According to ωB97M-V/C-PCM//B3LYP-D4, aqueous In-O scission with H2O2 as the etching species (no O-O cleavage, InCl2(H2O)-OIn(OH)2(H2O) cluster for In2O3) (explicit solvation by 3 further H2O, 1 mol dm⁻³ etchant, mechanism in which the metal first coordinates the new ligand) (remark: this method missed its lab check; includes the metal's uptake of water; the metal may hold too few waters; forms with a further bridge, which can be much lower, were left out) has a Gibbs free energy of the reactant complex relative to the separated reactants at 25 °C of -69.4 kJ/mol, a G_rel of the 1st TS (forming In–O bond, 25 °C, zero at separated reactants) of -58.2 kJ/mol, a free energy of intermediate 1 (bond not yet cleaved, new ligand other than water bound to the metal) at 25 °C with respect to the separated reactants of -83.3 kJ/mol, a Gibbs free energy change at 25 °C from the separated reactants to the second intermediate, with the bond intact and a new non-water ligand on the metal center of -80.2 kJ/mol, a Gibbs free energy of TS3 (In-O bond cleavage) relative to the separated reactants at 25 °C of -41.0 kJ/mol and a ΔGPC relative to isolated reactants (T = 25 °C) of -55.6 kJ/mol.
According to DLPNO-CCSD(T)/CBS//B3LYP-D4 plus ωB97M-V/SMD solvation, the Si-H bond of Si(SiH3)F2-H, a cluster model of Si, cleaved in water by F⁻ with NH4⁺ (3 extra explicit H2O, [preassociated etchant] = 1 M, associative mechanism) (remark: this method missed its lab check) has a Gibbs free energy of the reactant complex relative to the separated reactants at 25 °C of 32.5 kJ/mol, a Gibbs energy of the first transition state relative to the separated reactants (Si-F forms and Si-O forms, 25 °C) of 63.5 kJ/mol, a G_rel of the intermediate (adduct, 25 °C, separated reactants as reference) of 24.7 kJ/mol, a ΔG‡ of TS2 measured from the separated reactants at 25 °C (Si–H scission and 3 H transfers) of 85.4 kJ/mol and a ΔGPC relative to isolated reactants (T = 25 °C) of -103.2 kJ/mol.
According to LC-ωPBE-D3(BJ)/SMD//B3LYP-D4, the Hf–O scission reaction between HCl and a water-solvated hafnium silicate cluster (Hf(OSiH3)2(OH)-OSiH3) (3 more waters included explicitly, 1 mol dm⁻³ etchant with its components already associated, metal first takes up the new ligand) (remark: this method missed its lab check; includes the metal's uptake of water; the metal may hold too few waters; forms with a further bridge, which can be much lower, were left out) has a Gibbs free energy of the reactant complex relative to the separated reactants at 25 °C of -81.3 kJ/mol, a G_rel of the 1st TS (forming Hf–Cl bond, 25 °C, zero at separated reactants) of -35.1 kJ/mol, a free energy of intermediate 1 (bond not yet cleaved, new ligand other than water bound to the metal) at 25 °C with respect to the separated reactants of -82.0 kJ/mol, a Gibbs free energy of TS2 (2 H transfers) relative to the separated reactants at 25 °C of -42.2 kJ/mol, a Gibbs free energy change at 25 °C from the separated reactants to the second intermediate, with the bond intact and a new non-water ligand on the metal center of -46.1 kJ/mol and a Gibbs free energy of TS3 (Hf-O bond cleavage) relative to the separated reactants at 25 °C of -15.5 kJ/mol.
According to ωB97M-V/SMD//B3LYP-D4, Si–Si bond rupture in aqueous medium with OH⁻ as the etching species (silicon represented by the cluster Si(SiH3)(OH)2–SiH3) (no extra explicit H2O, [etchant] = 1 M, associative mechanism) (remark: this method missed its lab check; with so few waters the separated reactants lie too high, so the etchant seems too reactive) has a Gibbs free energy of the reactant complex relative to the separated reactants at 25 °C of -55.5 kJ/mol, a G_rel of the 1st TS (forming Si–O bond, 25 °C, zero at separated reactants) of -3.3 kJ/mol, a relative free energy ΔG of the adduct IM1 at 25 °C (separated reactants taken as zero) of -46.4 kJ/mol, a ΔG‡ of TS2 (Si–Si scission, 25 °C) measured from the separated reactants of -46.3 kJ/mol, a ΔG(IM2) relative to isolated reactants (bond cleaved, new group on central atom, T = 25 °C) of -77.5 kJ/mol and a Gibbs energy ΔG of transition state 3 (hydrogen transfer step) with respect to infinitely separated reactants at 25 °C of -70.7 kJ/mol.